| Compound | System | Functional | Remark | Reaction energy from the separated reactants to the adsorbed products [eV] |
|---|---|---|---|---|
| bare Ru(0001) slab | reaction Hf(OiPr)4 → C12H27HfO4* + H* (by C-H scission; Hf(OiPr)4 = tetraisopropoxohafnium), 1.57 nm² cell | rev-vdW-DF2//r²SCAN+rVV10 | not checked against measurements | -2.85 |